r2SCAN+rVV10 on r2SCAN geometries run on MoSi2 [I4/mmm], cleavage through a sheet of N on Si sites in the (001) plane, C11b structure, 2.44 N per nm² or 1 per 4 primitive cells of the plane, neutral cell, cut between atomic planes 1.33 Å apart, with Si outermost on both sides (remark: not checked against measurements) finished: relaxed ΔW_sep per N atom (bulk-to-surface E_seg, negative if embrittling) = -2.64 eV, change in relaxed work of separation ΔW_sep/W_sep,0 relative to the pure crystal = -18.9 %, relaxed W_sep (total for the two surfaces) = 4.44 J m⁻²